At the DFT (r2SCAN) level, Pd2Si (space group P-62m) (Fe2P-type structure, in tension along [2-1-10], other stresses relaxed) shows a separation of the palladium–silicon neighbours most extended by the load at 12.5% applied tensile strain of 2.952 Å, a separation of the palladium–silicon neighbours most extended by the load at 13.8% applied tensile strain of 2.997 Å, a separation of the palladium–silicon neighbours most extended by the load at 14.3% applied tensile strain of 3.018 Å, a separation of the palladium–silicon neighbours most extended by the load at 15% applied tensile strain of 3.042 Å and a separation of the palladium–silicon neighbours most extended by the load at 17.5% applied tensile strain of 3.151 Å.